Computed values

reaction Al(N(CH3)2)(CH3)2* → Al(N(CH3)2)(CH3)* + CH3* on Mo(111) | harmonic transition-state theory on RPBE//rev-vdW-DF2 (remark: the saddle has no imaginary mode on a rigid slab) | log10 k<sub>fwd</sub> (s⁻¹) at 200 °C: 7.4 | log10 k<sub>fwd</sub> (s⁻¹) at 300 °C: 8.2 | log10 k<sub>fwd</sub> (s⁻¹) at 400 °C: 8.9 | log10(k<sub>rev</sub>/s⁻¹) at 300 °C, per site at unit coverages: 8.1 | log10 of the reaction probability per gas-surface collision at 300 °C: 0.0
the reaction Ru(EtCp)(dmpd)* → Ru(dmpd)* + (EtCp)* on Ru(0001) precovered with 0.6 dmpd per nm², 1.59 nm² cell, dmpd: 2,4-dimethylpentadienyl | harmonic transition-state theory on rev-vdW-DF2 (remark: this method missed its lab check on clean surfaces' barriers; DFT didn't follow the whole path; the saddle is mainly another motion than the bond's breaking; may be too fast, as any rise to the separated fragments isn't counted) | log10 k<sub>fwd</sub> (s⁻¹) at 200 °C: 0.9 | log10 k<sub>fwd</sub> (s⁻¹) at 300 °C: 2.9 | log10 k<sub>fwd</sub> (s⁻¹) at 400 °C: 4.3